Simulation summary

## the gas-phase protolysis Rh(EtCp)(chd) + HI → Rh(chd)I + EtCpH, EtCpH: 1-ethylcyclopentadiene, chd: 1,3-cyclohexadiene
transition-state theory with Eckart tunneling on ωB97M-V//ωB97X-D3(BJ) results
remark: this method missed its lab check on rates
log₁₀ of the rate coefficient in cm³ molecule⁻¹ s⁻¹ at 100 °C in the high-pressure limit: -22.2
log₁₀ of the rate coefficient in cm³ molecule⁻¹ s⁻¹ at 200 °C in the high-pressure limit: -20.4
log₁₀ of the rate coefficient in cm³ molecule⁻¹ s⁻¹ at 300 °C in the high-pressure limit: -19.3
log₁₀ of the rate coefficient in cm³ molecule⁻¹ s⁻¹ at 400 °C in the high-pressure limit: -18.4

## outward diffusion of O at the Pt(111) surface, the most weakly bound atom of an adsorbed layer of 10.6 O atoms/nm² (5 per cell), with the others left on the surface, from its most stable site 2.15 to 4.3 Å deep to that up to 2.15 Å deep
r²SCAN+rVV10 on rescaled rev-vdW-DF2 geometries results
remark: not checked against measurements; the layer reconstructs the surface, and other reconstructions may be lower; a whole plane shifted sideways, so it may depend on the slab's size; metastable, as a structure with a displaced host atom lies lower; the saddle leads to a state with a displaced host atom; not the effective barrier, as the route passes a lower minimum that would trap the atom
transition-state energy relative to the initial state, excluding zero-point energy: 0.23 eV

## CH2CHCH2* → CH2CCH2* + H* on Ni-precovered, Si-terminated NiSi2(111) (15.6 Ni/nm²), supercell area of 1.15 nm²
RPBE//rev-vdW-DF2 results
forward barrier E_a,fwd, referenced to the adsorbed reactant: 1.26 eV
reverse E_a relative to isolated adsorbed products: 0.26 eV
ΔE_a,app (covered − clean), with gas-phase reference states: 0.13 eV

## scandium trialuminide (space group Pm-3m, no. 221), niobium atoms randomly occupying scandium lattice sites, Sc-site fraction 23%, overall site fraction 5.8/100
PBEsol results
RMS atomic displacement from lattice sites: 0.02 Å
largest principal strain against the perfect crystal at equal volume, in any cell, uncertain by up to 2 points: 0.1 %

## wet-etch reaction in which HF in water breaks the Si-Si bond of silicon modeled as a Si(SiH3)(OH)2-SiH3 cluster, 1 supplementary explicit water, [etchant] 1 mol/L, associative route offered as an alternative to the lowest one found
ωB97M-V/SMD//B3LYP-D4 results
remark: this method missed its lab check
free energy of activation ΔG_act (25 °C, max. rise from reactants or any prior minimum): 94.6 kJ/mol

## In-Ga-Zn oxide (amorphous, 10:1:1 metal atomic ratio), O atom (bonded to 2 In and 1 Ga; 2.99 Å from the defect) at an O vacancy holding one H (charge +1; as H on metal; the missing O was bonded to 2 Ga and 1 Zn; nearest metals Ga at 1.8 Å, Zn at 1.9 Å, Ga at 2.8 Å, Ga at 3.2 Å and In at 3.5 Å)
LAK on r²SCAN geometries results
remark: such values missed their lab check; a learned potential made the glass
electric quadrupole coupling constant C_Q of the O-17 nucleus: 3.82 MHz

## substrate-free ZrO2 film with a thickness of 8 cation layers, cut parallel to the (101) plane of the polar Pca21 crystal, P ∥ c, 3 × (O → NH) per face, 37 Å² cell
r²SCAN on r²SCAN+rVV10 geometries results
remark: not checked against measurements; includes the effect of the field from its faces' net charge; it may have no barrier to the lower form; only metastable
slab excess energy over the bulk crystal and isolated NH3 and H2O at 0 K, divided by the combined area of both faces: 3.172 J m⁻²
ΔE vs. bulk m-phase (P21/c) and free NH3 and H2O at 0 K: 967.6 meV per cation

## ruthenium substituted for silicon at the (101) twin boundary in MnP-structured NiSi, 1 solute atom per 1.01 nm²
PBEsol results
remark: not checked against measurements; may depend strongly on the coverage; the fracture surfaces are metastable
Δ(2γ_int) per solute atom in the Rice-Wang model, solute at its most stable site on either fracture surface (negative = embrittling): -0.94 eV

## gaseous GaCl2(NHtBu), name: (tert-butylamido)dichlorogallium
binary-encounter-Bethe (BEB) theory on G0W0 levels//ωB97X-D3(BJ) results
remark: not checked against measurements
total electron impact ionisation cross-section at 70 eV: 23.0 Å²
total electron impact ionisation cross-section at 100 eV: 22.4 Å²
total electron impact ionisation cross-section at 200 eV: 17.9 Å²
total electron impact ionisation cross-section at 500 eV: 10.7 Å²
total electron impact ionisation cross-section at 1000 eV: 6.58 Å²

## tungsten (space group Im-3m, no. 229), solute element Mn at the (110)-oriented free surface, stepped (5 4 -1) surface without reconstruction, 11.6 Å terraces, steps parallel to [1-11], one step-edge W replaced by Mn every 8.2 Å along the step
PBEsol results
Mn magnetic moment: 2.2 μB

## α-cristobalite SiO2(101) with 4.9 single silanols per nm², gain peak (mostly the O-H stretch of OH bonded to Si) in the infrared difference spectrum (after less before, reacting groups only, field normal to the surface, 20 cm-1 line width) of the step O-SiMe3* + AlCl3 → O-AlCl2* + SiMe3Cl (earlier: SiMe3(NMe2) binds at O-H and loses NMe2 as HNMe2), 1.6 nm² cell
r²SCAN+rVV10 results
remark: such values missed their lab check in r2SCAN+rVV10; the product may have lower forms
harmonic wavenumber: 3803 cm⁻¹

## amorphous oxide of Ga and Zn in the atomic ratio 2:1, O atom (neighbours Ga at 1.81 Å (which has 4 O), Zn at 1.93 Å (4 O), Zn at 1.95 Å (4 O)), quenched sample no. 7, free of defects
HSE06 ΔSCF on r²SCAN geometries results
remark: not checked against measurements; a learned potential made the glass
O 1s BE shift vs. mean O BE of the defect-free film: -0.99 eV

## cubic BN (F-43m) doped with Be on 6.25% of the B sites (5.3×10²¹ cm⁻³), periodic dopants in the neutral charge state, lattice vectors of the r2SCAN-relaxed undoped host, spin-orbit effects omitted
TASK on r²SCAN geometries results
remark: not checked against measurements
free-hole count per dopant: 1

## hexagonal lanthana, Hf_La-H_i, charge -1, spin 1/2, about Cs symmetry, nucleus: La with 7 O at 2.33 to 2.76 Å, 4.07 Å from the atom with the most spin, mean of 2 alike
HSE06 results
remark: hardly checked against measurements for such a metal; a lower, rearranged state exists; the cell is far too small for this state; the orbital term is left out, and may be large; the isotropic part lacks core polarization
principal ¹³⁹La hyperfine coupling of smallest magnitude: 11.4 MHz
intermediate-magnitude principal value of the ¹³⁹La hyperfine tensor: 11.8 MHz
largest-magnitude principal value of the ¹³⁹La hyperfine tensor: 12.4 MHz

## H/Ge(111) at a coverage of one H on every top-layer Ge atom, etch step (*Ge)GeH2F → *GeF + GeH2(g) (GeH2 leaving), cell area 1.25 nm²
RPBE//r²SCAN+rVV10 results
remark: r2SCAN+rVV10 missed its lab check on barriers; the products lie above the transition state; the saddle covers only part of the step
energy barrier: 1.55 eV
effective activation energy E_a,eff (largest rise from any state to any subsequent state, desorption included): 1.74 eV

## monoclinic HfO2(001) sandwiched between TiN(111) electrodes, interstitial H (0.9 Å outside the electrode's outer plane; nearest its centre are H at 0.0 Å, Ti at 1.9 Å and Ti at 2.0 Å) in a stack
PBEsol on r²SCAN geometries results
remark: atoms' shifts narrowly missed their lab check; one small model of the interface
defect-induced initial-state Ti 2p core-level shift for one atom 1.9 Å from the defect center: 0.05 eV
defect-induced initial-state Ti 2p core-level shift for one atom 2.0 Å from the defect center: -0.01 eV
defect-induced initial-state Ti 2p core-level shift for one atom 2.1 Å from the defect center: 0.07 eV
average initial-state O 1s BE shift due to the defect for 2 atoms 2.4 Å from its center: -0.02 eV
defect-induced initial-state Hf 4f core-level shift for one atom 2.5 Å from the defect center: 0.14 eV
defect-induced initial-state N 1s core-level shift for one atom 2.6 Å from the defect center: 0.02 eV

## wurtzite gallium nitride (space group P63mc, no. 186), B_Ga-V_N, charge +3, Cs symmetry, local vibrational mode: the 4th highest of 9
r2SCAN results
remark: may lie within the host's longitudinal optical band
Δω_harm (¹¹B→¹⁰B at defect B): 23.8 cm⁻¹

## a shorted capacitor of polar (Pca21) Hf0.5Zr0.5O2 (001) between Ti-ended TiN(111) electrodes, 8 cation planes thick, ordered alloy, rock-salt TiN strained to fit the film, abrupt single-domain model, polarization counted from cubic fluorite, with 1 O removed for each outermost cation at its top interface, polarized away from the top interface
PBEsol on r²SCAN+rVV10 geometries results
remark: not checked against measurements; the film became distorted at an interface
electric field across the film thickness (negative when opposing the polarisation): -3.5 MV/cm

## alpha-tellurium dioxide (space group P41212, no. 92), C_i defect
HSE06 results
remark: this charge state isn't settled
shortest C–O bond length, q = +1: 1.27 Å

## the gas-phase protolysis Ga(CH3)F2 + HF → GaF3 + CH4
transition-state theory with Eckart tunneling on PW6B95-D3(BJ)//ωB97X-D3(BJ) results
remark: the same calculation in ωB97M-V missed its lab check on rates
log₁₀ of the rate coefficient in cm³ molecule⁻¹ s⁻¹ at 100 °C in the high-pressure limit: -20.5
log₁₀ of the rate coefficient in cm³ molecule⁻¹ s⁻¹ at 200 °C in the high-pressure limit: -19.0
log₁₀ of the rate coefficient in cm³ molecule⁻¹ s⁻¹ at 300 °C in the high-pressure limit: -18.0
log₁₀ of the rate coefficient in cm³ molecule⁻¹ s⁻¹ at 400 °C in the high-pressure limit: -17.2

## rhodium aluminide (space group Pm-3m, no. 221), vacancy-mediated migration of scandium, substitutional on the Al site, paired with V_Al
optB86b-vdW on r²SCAN geometries results
remark: not checked against measurements; activation energies built on it missed their lab check
activation energy for migration in three dimensions: 2.17 eV
highest transition-state energy among the impurity hops, referenced to the ground-state impurity–vacancy complex: 2.17 eV

## normal spinel magnesium aluminate, Y_Al defect
r²SCAN with HSE06 band edges + a polaron self-interaction correction results
remark: less sure for a partly filled d or f shell; the host's gap may be too narrow
charge-state transition level (1+/0) referenced to the VBM: 0.83 eV
charge-state transition level (1+/0) under the CBM: 6.35 eV

## aqueous conversion of [Cu(H2PO4)3(H2O)2]⁻ (square pyramidal, doublet, ligand bound by 3 phosphoryl O, protonated at phosphoryl O ×6) to [Cu(H2PO4)3(H2O)3]⁻ (octahedral, doublet, ligand bound by 2 phosphoryl O and 1 phosphoryl OH, protonated at coordinated phosphoryl O and phosphoryl O ×5), balanced by liquid water; ligand, in any protonation state: phosphate
PBE0-D3(BJ)/SMD//B3LYP-D4 with no outer waters results
remark: not checked against measurements
standard free energy change ΔG° at 25 °C: 38.5 kJ/mol

## gaseous RuClBr2, name: dibromochlororuthenium
binary-encounter-Bethe (BEB) theory on Hartree-Fock orbitals with an ωB97M-V threshold results
remark: not checked against measurements
total electron impact ionisation cross-section at 12 eV: 0.292 Å²

## Ir(111)-(2×2)-O (θ = 1/4, fcc sites), N atom (bonded to 2 H and C, and to Ir of the surface; donating 2 H bonds to O) of intact adsorbed tBuNH2, surface coverage 0.98 nm⁻²
PBEsol ΔSCF on r²SCAN+rVV10 geometries results
remark: its lab check passed, but had no case like this
N 1s BE (vs. E_F, one-point calibration to experiment): 399.33 eV

## titanium nitride (space group Fm-3m, no. 225), cleavage fracture on a (100) plane decorated with Pt_Ti substitutional defects, 1 Pt per 4 primitive 2D cells (2.79 nm⁻²), neutral cell, 2.12 Å interlayer gap at the cut, mixed Ti/N termination on both sides, Pt at the relaxed free surface after fracture
r2SCAN results
vacuum work function (of the face with Pt): 3.65 eV

## Si(111), with one Cl on each top Si atom, then modified (Cl replaced by F: 0.9 per nm²), recoil ejection of SiF from the surface, kick along the outward normal to the group SiF as a whole, which has 3 Si-Si bonds to the surface and whose Si lies 2.07 Å below the highest atom, 1.15 nm² cell at 0 K
r2SCAN results
remark: this method missed its lab check on differences between elements' cohesive energies
energy to remove a neutral SiF fragment to infinity without any relaxation: 6.19 eV

## low-density a-InGaZnO4 (ρ = 5.24 g/cm³), nearest metal to an H on metal at an O vacancy holding one H (charge -1; with two electrons trapped on metals)
HSE06 ΔSCF on r²SCAN geometries results
remark: not checked against measurements; a learned potential made the glass; some sites may ionize in a larger cell; some sites include a lasting rearrangement of the glass; most sites are probably less stable than at charge +1
1σ spread of the Ga 2p core-level binding-energy shift over 16 sites where that atom is Ga: 0.30 eV

## theta-aluminum oxide, N_O defect, O site in a shell of 3 Al, mean radius 1.83 Å, charge states +3 and +2 with net moments of 0 μB and 1 μB respectively
DD-r²SCAN results
remark: it has rearranged away from the named sites; the same atoms are lower as another defect; a lower electronic state was found; such values missed their lab check
lattice relaxation energy in charge state +3, starting from the relaxed structure of charge state +2: 2.20 eV
lattice relaxation energy in charge state +2, starting from the relaxed structure of charge state +3: 5.68 eV

## gaseous SnMe2I2, name: diiododimethyltin
G0W0@ωB97X-D3(BJ)//ωB97X-D3(BJ) results
remark: not checked against measurements
vertical ionization energy from occupied level 8 (counted from the HOMO, degenerate levels as one): 14.8 eV
vertical ionization energy from occupied level 9 (counted from the HOMO, degenerate levels as one): 15.6 eV
vertical ionization energy from occupied level 10 (counted from the HOMO, degenerate levels as one): 20.7 eV
vertical ionization energy from occupied level 11 (counted from the HOMO, degenerate levels as one): 21.2 eV
vertical ionization energy from occupied level 12 (counted from the HOMO, degenerate levels as one): 22.7 eV
vertical ionization energy from occupied level 13 (counted from the HOMO, degenerate levels as one): 22.9 eV

## β-phase Si3N4(0001), clean and reconstructed, one impact of a neutral 5 eV O atom, incident at 90° to the surface plane, undeflected path 1.78 Å from N and 0.46 Å from Si, respectively 0.8 and 1.9 Å beneath the highest host atom, depth positive below that atom, target temperature 0 K
r²SCAN molecular dynamics results
remark: one trajectory, not a mean
distance from the impinging particle to its closest neighbor after 1.1 fs of simulation time: 3.02 Å
distance from the impinging particle to its closest neighbor after 9.1 fs of simulation time: 2.53 Å
distance from the impinging particle to its closest neighbor after 16.8 fs of simulation time: 2.13 Å
distance from the impinging particle to its closest neighbor after 24.8 fs of simulation time: 1.68 Å
distance from the impinging particle to its closest neighbor after 31.3 fs of simulation time: 1.33 Å
distance from the impinging particle to its closest neighbor after 40.2 fs of simulation time: 1.87 Å

## the reaction Si2H6* → SiH3SiH2* + H* on Si-terminated tetragonal MoSi2(112) precovered with 6.5 Br per nm², 1.24 nm² cell
optB88-vdW//rev-vdW-DF2 results
remark: the same calculation in rev-vdW-DF2 missed its lab check on clean surfaces' barriers; the surface itself rearranges; the layer rearranges into a higher form than its reference, and a lower one may exist; the layer has a lower arrangement that the search missed
reverse E_a relative to isolated adsorbed products: 0.97 eV